Crystal  Space group  System  Functional  Result  lab value
LiSi$_{6}$N$_{4}$ (010)  Cc, monoclinic  -  r²SCAN  IP 5.07 eV  -
CuPS  Pna2$_{1}$, orthorhombic  -  r²SCAN  theoretical VBM–CBM gap 0.69 eV  -
Zn$_{2}$SiO$_{4}$  R$\bar{3}$, rhombohedral  hydrogen at an interstitial site  the study of a defect (r²SCAN, against HSE06's band edges)  formation energy of the defect with the Fermi level at mid-gap, under growth conditions that favour it 0.42 eV  -
NaSc7Ta4WC9F6  Cm  -  r²SCAN  Wulff area fraction of the main facet family 70 %  -
Ag$_{5}$La  P6/mmm, hexagonal  -  LDA  enthalpy of formation -0.16 eV per atom  -
Zn$_{2}$Rh$_{4}$CsAs$_{2}$  P4/mmm, tetragonal  -  r²SCAN+rVV10  net magnetization 0.00 μB/atom  -
ReSc$_{6}$N$_{8}$  Fm$\bar{3}$m, cubic  -  r²SCAN  enthalpy of formation -1.67 eV per atom  -
VAg$_{3}$Se$_{4}$  P$\bar{4}$3m, cubic  -  r²SCAN  volume per atom 29.2 Å³/atom  -
corundum-type V$_{2}$O$_{3}$  -  -  SCAN  enthalpy of formation -2.71 eV per atom  formation enthalpy -1218.8 kJ/mol, or -2.5264 eV/atom (hexagonal, 298 K)
Al$_{3}$CuBaSi$_{3}$O$_{12}$  P$\bar{3}$, trigonal  -  r²SCAN  net magnetization 0.00 μB/atom  -
Be$_{2}$Cl$_{3}$F  I4$_{1}$/acd, tetragonal  -  PBEsol  volume per atom 22.6 Å³/atom  -
WSnNaCs$_{4}$O$_{3}$F$_{9}$ (10$\bar{1}$0)  P3m1, trigonal  -  r²SCAN  surface energy 0.24 J/m²  -
ZnCa$_{11}$C$_{24}$  Pm, monoclinic  -  r²SCANh  calculated density 2.28 g/cm^3; formation energy ΔE$_{cp}$ relative to the most competing phases 159 meV atom⁻¹  -
Hf$_{3}$CeO$_{8}$  P1, triclinic  -  r²SCAN  calculated density 9.43 g/cm^3; formation energy ΔE$_{cp}$ relative to the most competing phases 56 meV atom⁻¹; cohesive energy E$_{c}$ 7.54 eV per atom  -
V$_{6}$Ba$_{10}$O$_{25}$  P$\bar{6}$, hexagonal  -  HSE06  theoretical minimum direct energy gap 3.62 eV; bandgap calculated with spin–orbit coupling (SOC) 3.60 eV  -
Sr2PtBON  P4/nmm  -  r²SCAN+rVV10  theoretical VBM–CBM gap 0.00 eV  -
Ta$_{4}$Co$_{2}$Se$_{13}$  C2/m, monoclinic  -  r²SCAN+rVV10  volume per atom 21.9 Å³/atom  -
ZrGe2  P6222  (10-11) surface  r²SCAN  E$_{vac}$ − E$_{F}$ 4.41 eV  -
Ni$_{12}$Nd$_{2}$P$_{7}$ (10$\bar{1}$0)  P$\bar{6}$, hexagonal  -  RPBE  DFT (RPBE) adsorption energy for C* 2.72 eV; DFT (RPBE) adsorption energy for O* -1.02 eV; carbon adsorption energy minus oxygen adsorption energy calculated with the RPBE functional 3.74 eV  -
Ta$_{2}$CaO$_{6}$ (011)  Pmc2$_{1}$, orthorhombic  -  r²SCAN  surface energy 1.14 J/m²  -
NiRuSbTe3  P21  (010) surface  r²SCAN  surface energy 0.58 J/m²  -
zinc-blende GaP  F-43m  -  HSE06  theoretical minimum direct energy gap 2.87 eV  smallest direct gap 2.78 eV (zincblende, 300 K, at zone centre)
ordered Li$_{2}$Cd$_{0.5}$Zn$_{0.5}$In$_{2}$Se$_{2}$S$_{3}$  C2, monoclinic  -  HSE06  theoretical minimum direct energy gap 2.82 eV  -
LiBeAl3Si33C36  Cm  -  r²SCANh  theoretical VBM–CBM gap 2.90 eV  -